Simulation summary

formula & case & functional & remark & frequency below which phonons carry 50% of the heat [THz] & phonon mean free path Λ corresponding to a normalized cumulative thermal conductivity of 50% [nm] \\
\hline
4H-silicon carbide & Zn$_\text{C}$ center, 4H phase, C h site, -1 charge state with 1 unpaired electron, 1×10²⁰ defects per cm³, without scattering by free carriers, at 300 K in the relaxation time approximation & HSE06 (partly with r²SCAN force constants) + T-matrix and Boltzmann transport & the same calculation in r2SCAN missed its lab check on dopants that give free carriers; the defect's scattering is probably a little low; leaves out scattering by the defect's spin or reorientation; rough, as its electronic state depends on the k-points & 3.6 & 120 \\